DFT results

With HSE06, we obtain for As on Ge's site next to B on Ge's site in diamond-cubic Ge (Fd-3m) a pair binding energy (Fermi energy at the valence band edge, positive if bound) of 0.23 eV, a pair binding energy (Fermi energy at mid-gap, positive if bound) of 0.23 eV, a pair binding energy (Fermi energy at the conduction band edge, positive if bound) of 0.23 eV and a pair binding energy (neutral defects, positive if bound) of 0.98 eV.
Calculations on the complex formed by a missing O atom and a C substitutional on O in α-quartz O2Si (P3221) with r2SCAN (remark: C_O–v_O(+2) has rearranged away from the named sites; the host may rearrange around C_O–v_O(+2); a lower state of C_O–v_O(+2) may be missing; C_O–v_O(+2) may not be converged) yield a pair binding energy (C(O)⁰ + v(O)²⁺ ⇌ (C(O)-v(O))²⁺, positive if bound) of 0.85 eV.
With HSE06, we obtain for the complex formed by the H interstitial and a missing C atom in zinc-blende CSi (remark: the atom fills the vacancy) a pair binding energy (Fermi energy at the valence band edge, positive if bound) of 0.80 eV.
Calculations on the complex formed by an Y substitutional on Hf and a Mg substitutional on Hf in HfO2 (Pca21) with HSE06 (remark: the host may rearrange around Mg_Hf(+1)) yield a pair binding energy (Mg(Hf)⁺ + Y(Hf)⁻ ⇌ (Mg(Hf)-Y(Hf))⁰, positive if bound) of 0.89 eV.
With r2SCAN, we obtain for C on O's site next to interstitial F in monoclinic ZrO2 (P21/c) (remark: C_O–F_i(+2) can rearrange into a lower defect; C_O–F_i can rearrange into a lower defect; F_i can rearrange into a lower defect) a pair binding energy (C(O)³⁺ + F(i)⁻ ⇌ (C(O)-F(i))²⁺, positive if bound) of 1.85 eV.
With HSE06, we obtain for the complex formed by a missing Ge atom and a Hf substitutional on Ge in hexagonal GeO2 (remark: Hf_Ge–v_Ge(-2) can rearrange into a lower defect; v_Ge can rearrange into a lower defect) a pair binding energy (Hf(Ge)⁰ + v(Ge)²⁻ ⇌ (Hf(Ge)-v(Ge))²⁻, positive if bound) of 1.55 eV.
With r2SCAN, we obtain for the complex formed by an Y substitutional on Zr and a F substitutional on O in HfO4Zr (Pc) (an ordered alloy) a pair binding energy (F(O)⁺ + Y(Zr)⁰ ⇌ (F(O)-Y(Zr))⁺, positive if bound) of 0.28 eV, a pair binding energy (F(O)⁺ + Y(Zr)⁻ ⇌ (F(O)-Y(Zr))⁰, positive if bound) of 0.39 eV and a pair binding energy (F(O)⁻ + Y(Zr)⁻ ⇌ (F(O)-Y(Zr))²⁻, positive if bound) of 0.15 eV.
With r2SCAN, we obtain for the complex formed by a Li substitutional on Ga and an In substitutional on Ga in β-Ga2O3 (remark: the host may rearrange around In_Ga–Li_Ga(+1)) a pair binding energy (In(Ga)⁰ + Li(Ga)⁺ ⇌ (In(Ga)-Li(Ga))⁺, positive if bound) of -0.04 eV.
Calculations on the complex formed by a Ti substitutional on In and a Sn substitutional on In in bixbyite In2O3 (Ia-3) with PBE0 yield a pair binding energy (Sn(In)⁺ + Ti(In)⁺ ⇌ (Sn(In)-Ti(In))²⁺, positive if bound) of -0.34 eV.
Calculations on the complex formed by a missing O atom and a missing In atom in GaInO4Zn (P2/m) (an ordered alloy) with HSE06 yield a pair binding energy (Fermi energy at mid-gap, positive if bound) of 2.62 eV and a pair binding energy (Fermi energy at the conduction band edge, positive if bound) of 1.71 eV.
With HSE06, we obtain for the complex formed by a F substitutional on O and a C substitutional on Al in α-Al2O3 (R-3c) (remark: C_Al–F_O(-4) can rearrange into a lower defect; C_Al–F_O(-4) has rearranged away from the named sites; C_Al–F_O(-4) may not be converged; C_Al–F_O can rearrange into a lower defect; the host may rearrange around C_Al(-3)) a pair binding energy (Fermi energy at the conduction band edge, positive if bound) of 5.60 eV.
Calculations on Sc on Al's site next to Y on Al's site in wurtzite AlN (P63mc) with HSE06 yield a pair binding energy (Sc(Al)⁰ + Y(Al)⁺ ⇌ (Sc(Al)-Y(Al))⁺, positive if bound) of -0.03 eV, a pair binding energy (Sc(Al)⁰ + Y(Al)⁰ ⇌ (Sc(Al)-Y(Al))⁰, positive if bound) of -0.02 eV and a pair binding energy (Sc(Al)⁰ + Y(Al)⁰ + e⁻ ⇌ (Sc(Al)-Y(Al))⁻, positive if bound) of 0.20 eV.
Calculations on the complex formed by a Mg substitutional on Zn and a Cl substitutional on O in OZn with PBE0 yield a pair binding energy (Cl(O)⁺ + Mg(Zn)⁰ ⇌ (Cl(O)-Mg(Zn))⁺, positive if bound) of -0.11 eV.
Calculations on the complex formed by an Y substitutional on La and a N substitutional on O in hexagonal La2O3 with PBE0 (remark: the host may rearrange around N_O–Y_La(+2); the host may rearrange around N_O(+2)) yield a pair binding energy (N(O)²⁺ + Y(La)⁰ ⇌ (N(O)-Y(La))²⁺, positive if bound) of 0.40 eV.
With HSE06, we obtain for the complex formed by a Mg substitutional on Ga and a Mg substitutional on Ga in GaN a pair binding energy (Mg(Ga)⁻ + Mg(Ga)⁰ ⇌ (Mg(Ga)-Mg(Ga))⁻, positive if bound) of 0.25 eV and a pair binding energy (Mg(Ga)⁻ + Mg(Ga)⁻ ⇌ (Mg(Ga)-Mg(Ga))²⁻, positive if bound) of -0.51 eV.
Calculations on the complex formed by O on the N site and a F substitutional on O in N2OSi2 (Cmc21) with PBE0 yield a pair binding energy (F(O)⁺ + O(N)⁺ ⇌ (F(O)-O(N))²⁺, positive if bound) of -0.60 eV, a pair binding energy (F(O)⁻ + O(N)⁺ ⇌ (F(O)-O(N))⁰, positive if bound) of 1.99 eV and a pair binding energy (F(O)⁻ + O(N)⁻ ⇌ (F(O)-O(N))²⁻, positive if bound) of 0.41 eV.